{"formula": "ScMnSi2", "sg": "Pbam", "case": "interstitial N", "xc": "r²SCAN", "binding energy E_b of one inserted N atom [eV]": 0.95, "relaxation volume Ω_rel of an interstitial nitrogen atom [Å^3]": 3.3, "Δμ_tot of the cell upon incorporation of a single N atom [Bohr magnetons]": 0.81}
{"formula": "MoPt3Si4", "sg": "Pnma", "case": "interstitial N", "xc": "r²SCAN", "binding energy E_b of one inserted N atom [eV]": -0.92, "relaxation volume Ω_rel of an interstitial nitrogen atom [Å^3]": 8.5, "Δμ_tot of the cell upon incorporation of a single N atom [Bohr magnetons]": 0.00}
{"formula": "Zr3Al3C5", "sg": "P6_3/mmc, No. 194", "case": "N at an interstitial site", "xc": "r²SCAN", "binding energy E_b of one inserted N atom [eV]": -1.50, "relaxation volume Ω_rel of an interstitial nitrogen atom [Å^3]": 10.3, "Δμ_tot of the cell upon incorporation of a single N atom [Bohr magnetons]": 0.00}
{"formula": "MgRu2O6", "sg": "P4_2/mnm, No. 136", "case": "N at an interstitial site", "xc": "r²SCAN", "binding energy E_b of one inserted N atom [eV]": -3.69, "relaxation volume Ω_rel of an interstitial nitrogen atom [Å^3]": 10.7, "Δμ_tot of the cell upon incorporation of a single N atom [Bohr magnetons]": 1}
{"formula": "Hf2B3", "sg": "Cmcm, No. 63", "case": "N at an interstitial site", "xc": "r²SCAN", "binding energy E_b of one inserted N atom [eV]": 1.75, "relaxation volume Ω_rel of an interstitial nitrogen atom [Å^3]": 6.0, "Δμ_tot of the cell upon incorporation of a single N atom [Bohr magnetons]": 0.00}
{"formula": "GeAsTe2", "sg": "P4/mmm, No. 123", "case": "N at an interstitial site", "xc": "r2SCAN+rVV10", "binding energy E_b of one inserted N atom [eV]": -1.18, "relaxation volume Ω_rel of an interstitial nitrogen atom [Å^3]": 89.5, "Δμ_tot of the cell upon incorporation of a single N atom [Bohr magnetons]": 0.00}
{"formula": "gamma-pentaniobium trisilicide", "case": "N at an interstitial site", "xc": "PBEsol", "binding energy E_b of one inserted N atom [eV]": 4.09, "relaxation volume Ω_rel of an interstitial nitrogen atom [Å^3]": -1.0, "Δμ_tot of the cell upon incorporation of a single N atom [Bohr magnetons]": 0.00}
{"formula": "Hf3Sn", "sg": "I4/mmm, No. 139", "case": "N at an interstitial site", "xc": "r²SCAN", "binding energy E_b of one inserted N atom [eV]": 3.04, "relaxation volume Ω_rel of an interstitial nitrogen atom [Å^3]": 5.0, "Δμ_tot of the cell upon incorporation of a single N atom [Bohr magnetons]": 0.00}